We ran DFT-r2SCAN on monoclinic Cu<sub>2</sub>ZnSiSeS<sub>3</sub> (Cm, No. 8) and found that its shear modulus is 36 GPa and its Young's modulus is 96 GPa.

When trigonal LiZn<sub>8</sub>Zr<sub>9</sub>N<sub>18</sub> (P3m1, No. 156) is calculated with DFT-r2SCAN, the shear modulus is 81 GPa and the Young's modulus is 211 GPa.

We ran DFT-r2SCAN on orthorhombic BaU<sub>4</sub>Pt<sub>5</sub> (Cmcm, No. 63) and found that its density is 14.06 g/cm³, its energy above competing phases is 22 meV/atom, its cohesive energy is 6.06 eV/atom and its states at Fermi level is 1.12 per eV per atom.

We ran DFT-r2SCAN on the (01-15) surface of SrTh3N4 (R-3m) and found that its surface energy is 1.14 J/m2.

When hexagonal tantalum nitride (P6<sub>3</sub>/mmc, No. 194) is calculated with DFT-r2SCAN, the calculated band gap is 0.00 eV. Measurements on TaN (ε, hexagonal B35) find a band gap of 0 eV (a metal, no gap).

We ran DFT-r2SCAN on a (010)-oriented surface of orthorhombic MgZn<sub>3</sub>O<sub>4</sub> (Pmn2<sub>1</sub>, No. 31) and found that its surface energy is 1.14 J/m2.

We ran DFT-r2SCAN on K2Sb4O11 (Pmma) and found that its density is 4.53 g/cm³, its energy above competing phases is 20 meV/atom and its cohesive energy is 4.18 eV/atom.

When tetragonal NaSr<sub>7</sub>Ti<sub>8</sub>N<sub>16</sub> (P4mm, No. 99) is calculated with DFT-r2SCAN, the net magnetic moment is 0.00 μB/atom.